Simulation summary

[DD-r2SCAN] BN (F-43m), Mg on B's site next to interstitial H, in its lowest form at each charge (remark: not checked against measurements): relaxation volume (charge state -2, electron reservoir at the VBM) = 14.9 Å3, relaxation volume in charge state -2 with the Fermi level at the conduction band minimum = 13.7 Å3, (dE_f/dε_∥)_min over orientations, (001) biaxial strain, tension positive, q = -2, E_F = E_VBM = -609 meV/%, largest (most positive) strain derivative of the formation energy among defect orientations, (001) biaxial tension, charge state -2, Fermi level at the valence band maximum = -574 meV/%, rate of change of the formation energy with uniaxial-stress tensile strain along [110], q = -2, Fermi energy at the valence band edge, lowest value over orientations = -327 meV/%, max. dE_f/dε over orientations (uniaxial stress ∥ [110], tensile ε > 0, q = -2, E_F = E_VBM) = -285 meV/%
[RPBE//rev-vdW-DF2] Si2H6(a) → SiH3SiH2(a) + H(a) on the Mo(110) surface with a preadsorbed fluorine density of 7.1 atoms/nm², slab area 1.12 × 10⁻¹⁴ cm² per cell (remark: the layer rearranges into a higher form than its reference, and a lower one may exist; an adsorbate has partly split): activation energy of the reverse reaction from the separately adsorbed products = 0.22 eV
[r2SCAN molecular dynamics] chlorinated α-Al2O3(0001), with 5.1 terminal Cl and 5.1 bridging OH per nm², recoil ejection of AlCl from the surface, kick along the outward normal to the group fragment of 1 Al and 1 Cl as a whole, which has 3 Al-O bonds to the surface and whose Al lies 2.09 Å below the highest atom, 1.37 nm² cell at 0 K, one trajectory after a recoil of 20.64 eV: ΔPE at 65.26 fs = 14.04 eV
[DFT-HSE06] H interstitial in amorphous In-Si-O (In:Si = 5:1), structure 1, 155 atoms per cell, E_F = E_C, μ = ½E(H2) (remark: a learned potential made the glass; not checked against measurements): formation energy of the most favorable site in the +1 charge state = -1.22 eV, formation energy of the charge -1 defect at its most stable site, with only hydrides counted in the -1 state = 0.57 eV
[DFT-HSE06] α-quartz silica, B at the Si position next to Hf at the Si position (B_{Si}–Hf_{Si}), charge 0, spin 1/2, about C1 symmetry, nucleus: O with 1 B at 1.49 Å and 1 Si at 1.65 Å, 2.09 Å from the atom with the most spin: Fermi contact hyperfine coupling a_iso of ¹⁷O = -36.7 MHz, ¹⁷O anisotropic HFCC A_aniso (A∥ = A_iso + 2A_aniso) = -68.9 MHz, eQV_zz/h at the ¹⁷O nucleus = 8.13 MHz, nuclear quadrupole coupling asymmetry η = 0.45, integrated spin magnetization in the atom's Voronoi volume = 0.409 electrons, net s-electron spin within the atom's projector augmented-wave sphere = 0.008 electrons
[r2SCAN+rVV10] β-Si3N4(0001) with NH2 and NH coverages of 6.0 and 6.0 nm⁻², band of the C-H stretch of CH2 bonded to C and N (mixed with the symmetric C-H stretch of CH3 bonded to N; the lower in wavenumber of 2 such; 2 modes per cell) at the reacting site before the step N-Hf(NH2)(NEtMe)2* + NH3 → N-Hf(NH2)2(NEtMe)* + HNEtMe (earlier: Hf(NEtMe)4 binds at N-H and loses NEtMe as HNEtMe, then NH3 replaces the grafted group's NEtMe with NH2, releasing HNEtMe), computational cell 1.5 nm² in area: mean internuclear distance r of the bonds taking part in the stretch = 1.105 Å, longitudinal interatomic force constant (Cartesian IFC) of the bond = 26.2 eV/Å², assigned motion's contribution to the vibrational band = 58 %
[DFT-PBEsol] aluminum nitride (F-43m), stretched along [111], otherwise unconstrained: true stress at 15% elongation = 41.6 GPa, true stress at 16.2% elongation = 41.2 GPa, true stress at 17.5% elongation = 40.0 GPa
[r2SCAN+rVV10] antiparallel MgCl2/HfS2 heterobilayer (MgCl2 on top) sliding from AbC AcB to AbC BaC stacking, stacking notation starts at the bottom, capitals mark anions, common in-plane lattice imposed on the layers (remark: not checked against measurements): a = 3.622 Å, in-plane biaxial strain of the HfS2 layer = -0.14 %, in-plane biaxial strain of the MgCl2 layer = 0.26 %, change in electrostatic potential difference across the slab (vacuum above minus vacuum below) = -6.9 mV, 2D switchable OOP polarization (half the absolute change in dipole moment per area) = 0.030 pC/m, interlayer binding energy density in AbC AcB stacking = 13.34 meV Å⁻²
[PBEsol on r2SCAN geometries] TaC (Fm-3m), Os migration by the vacancy mechanism, on Ta's site, paired with a vacancy of Ta, rich limits set by the pure elements or spontaneous vacancies, ignoring other compounds (remark: the same calculation in r2SCAN missed its lab check; diffusion in real samples may be far faster): E_a for diffusion, equilibrium c_v, Ta-rich = 7.90 eV, E_a for diffusion, equilibrium c_v, C-rich = 7.47 eV
[DFT-r2SCAN] amorphous Ga-Zn oxide (Ga:Zn = 1:2), O atom (bonded to 1 Ga and 3 Zn; 3.38 Å from the defect) at an O vacancy (charge 0; the missing O was bonded to 4 Zn; nearest metals Zn at 1.4 Å, Zn at 1.4 Å, Zn at 1.7 Å, Zn at 3.1 Å and Zn at 3.4 Å) (remark: not checked against measurements; a learned potential made the glass; with the core hole its sign may differ): O 1s binding energy shift without final-state effects, relative to the O average in the defect-free film = 0.18 eV, defect-induced initial-state shift in the O 1s binding energy of the same atom = -0.24 eV
[DFT-r2SCAN] amorphous In-Ga oxide (In:Ga = 2:1), 14 non-hydroxyl O atoms (those within 4 Å of the defect) at interstitial H (charge +1; as a hydroxyl; nearest metals Ga at 2.4 Å, Ga at 2.4 Å, Ga at 2.4 Å, In at 2.8 Å and In at 2.9 Å) (remark: not checked against measurements; a learned potential made the glass; without the cell's charged background, about 0.2 eV higher per unit of positive charge): average O 1s XPS binding-energy shift (initial-state approximation, referenced to the same atoms without the defect) = 0.22 eV
[rev-vdW-DF2] reaction Sc(acac)3* → Sc(CH3C(O)CHC(CH2)O)(acac)2* + H* on Al/Sc-terminated Al3Sc(111) precovered with 1.5 acac per nm², 2.03 nm² cell, acac: acetylacetonate (remark: the barrier may be too high, as the path starts above the reactants' lowest state; the layer rearranges into a higher form than its reference, and a lower one may exist): C–H distance in the transition state, breaking bond = 1.61 Å, magnitude of the TS imaginary frequency with the slab atoms held fixed = 960 1/cm, transition-state net Bader charge of the adsorbate = -3.89 e, ZPE difference between transition state and initial state = -0.19 eV